| crystal | space group | method | result | observed |
|---|---|---|---|---|
| Y3InC | Pm-3m | r2SCAN meta-GGA | V/N 23.8 Å^3/atom | - |
| Ir2ZrSi | Cmcm | r2SCAN meta-GGA | r2SCAN plasma frequency 3.29 eV; r2SCAN resistivity of a square wire of width 8 nm at room temperature 38.3 μΩ-cm; Ziman resistivity ρe-ph at T = 77 K (r²SCAN) 9.39 μΩ-cm; Drude relaxation time at room temperature (r2SCAN) 8.6 fs; temperature coefficient of the phonon-limited resistivity at room temperature in r2SCAN 0.357 % per K; resistivity ratio of the least conductive to the most conductive direction at the r2SCAN level 3.16 | - |
| TlAlF4 | P4/mmm | HSE06 hybrid DFT | calculated band gap 5.46 eV | - |
| niobium pentoxide | C2, no. 5 | HSE06, with a core hole | maximum O 1s XPS binding-energy difference ΔBE between sites (HSE06) 0.26 eV | - |
| Mg2Rh5SiB2 | P4/mbm, no. 127 | r2SCAN meta-GGA | modulus of elasticity in shear 107 GPa; E 276 GPa | - |
| Pb3CdSe4 | R-3m, no. 166 | r²SCAN+rVV10 | heat of formation -0.66 eV per atom | - |
| rhombohedral nickel carbide | - | DFT (PBEsol) | heat of formation 0.01 eV per atom | Ni3C (hexagonal, R-3c): formation enthalpy 36 kJ/mol (298 K) |
| Ti3GeO | Cmcm | r2SCAN meta-GGA | V/N 13.3 Å^3/atom | - |